First-principles data

1. orthorhombic SnSiO4 (#30): SevenNet-0 (machine-learned potential) (remark: doubtful: it relaxed to a cell whose proportions differ from the given one's by over 8%) compression modulus 128 GPa
2. monoclinic In2BiSbTe4 (#12): PET-OMat-S (machine-learned potential) compression modulus 28 GPa
3. orthorhombic zirconia (ZrO2) (#29): DFT-PBEsol compression modulus 208 GPa [measured: ZrO2 (phase not stated): bulk modulus 212 GPa]
4. monoclinic Ti2NbN3 (#12): DFT (LDA) compression modulus 328 GPa
5. tetragonal Na2MgPbO4 (#119), at 3 GPa: MACE-MPA-0 (machine-learned potential) compression modulus 93 GPa
6. tetragonal Ni8PI (#81): PET-OMat-S (machine-learned potential) compression modulus 144 GPa
7. tetragonal MgCdTe2 (#122): DFT (LDA) compression modulus 45 GPa
8. rhombohedral InAlN2 (#166), on the lattice of ScAlN2: DFT-PBEsol compression modulus 284 GPa